DFT results

crystal	system	theory	final-state Si–O bond length (new bond) [Å]
(101) surface of α-cristobalite SiO<sub>2</sub> with 4.9 Q³ silanols per nm²	reaction O-H* + SiH2(NEt2)2 → O-SiH(NEt2)2* + H2 (first ligand exchange), simulation box cross-sectional area: 1.63 nm2	r²SCAN+rVV10	1.64